HISS gives interstitial-type O defect near the boundary of non-crystalline Al2O3 on non-crystalline InGa3Zn2O8 (host a-Al2O3, depth from interface 2: 2.9 Å, bonded neighbors: 4 Al at q = +2, 3 Al at q = -2) (remark: one site in one model; a metastable level in HSE06; the same calculation in HSE06 missed its lab check) a thermodynamic charge-state transition energy (0/-1) measured from the valence band top of amorphous InGa3Zn2O8 of 2.73 eV and a thermodynamic charge-state transition energy (-1/-2) measured from the valence band top of amorphous InGa3Zn2O8 of 2.28 eV.
TASK predicts that interstitial-type H defect near the boundary of non-crystalline HfO2 on non-crystalline InGa3Zn2O8 (host a-InGa3Zn2O8, depth from interface 2: 3.3 Å, bonded neighbors: 1 O at q = +1, 1 O at q = -1) (remark: one site in one model; one charge is only metastable; the glass itself may hold the carrier; includes a wider rearrangement of the stack; the H stays a proton, with its electrons on the stack's own atoms; not converged with the cell's size; its depth differs with its charge; the same calculation in HSE06 missed its lab check) has a thermodynamic charge-state transition energy (+1/-1) measured from the valence band top of amorphous InGa3Zn2O8 of 3.13 eV.